Simulation summary

## InGaSeTe (space group P3m1, no. 156), isolated sheet, 2-layer slab
HSE06@PBE results
remark: doubtful
conduction band minimum below the vacuum level: 4.0 eV

## intermetallic Ru4Cu3Al3(1 0 0) surface (space group C2/m, no. 12), 7.3 Å thick layer
DFT-r2SCAN results
remark: doubtful: the cells may differ in a second way, such as a distortion that only some of them made, so their differences needn't come from the stated change
density of states within about 0.2 eV of the Fermi energy: 0.753 states/eV per atom

## Ti4CN (space group I-4m2, no. 119)
DFT (LDA) results
density of states within about 0.2 eV of the Fermi energy: 0.518 states/eV per atom

## RuO2 (ruthenium oxide) (space group P42/mnm, no. 136)
DFT-PBEsol results
unit-cell edge length a: 4.466 angstrom
c lattice constant: 3.094 angstrom
mass density: 7.160 g/cm^3
average nearest-neighbor distance ⟨dNN⟩: 1.933 angstrom
shortest interatomic contact: 1.933 angstrom
observed: a = 4.51, c = 3.11 Å (tetragonal), density 6.97 g/cm³ (tetragonal, relative density)

## B2 LaHg(1 1 0) surface, 16.6 Å thick layer
PET-OMAD-S (machine-learned potential) results
surface energy σ: 0.6 J/m2

## HgLiTe (mercury lithium telluride) (space group Pnma, no. 62)
DFT-r2SCAN results
density of states within about 0.4 eV of the Fermi energy: 0.272 states/eV per atom

## Zn2PBr (space group R3m), sheet, 1 layer
DFT (LDA) results
remark: doubtful
ionization potential: 4.4 eV

## intermetallic Cu2Al3 (space group P-3m1, no. 164), neutral H_i center, 30-site supercell
DFT-r2SCAN results
density of states within about 0.4 eV of the Fermi energy: 0.239 states/eV per atom